Simulation summary

compound & symmetry & system & theory & combined contribution of all fluorine atoms to the net spin magnetisation [electrons] & combined contribution of all germanium atoms to the net spin magnetisation [electrons] & combined contribution of all oxygen atoms to the net spin magnetisation [electrons] & combined contribution of all silicon atoms to the net spin magnetisation [electrons] \\
\hline
alpha-quartz SiO2 & P3221 & F on O's site next to Ge on Si's site, charge 0, spin 1/2, about C1 symmetry & r²SCAN on HSE06 geometries & 0.00 & 0.53 & 0.46 & 0.01 \\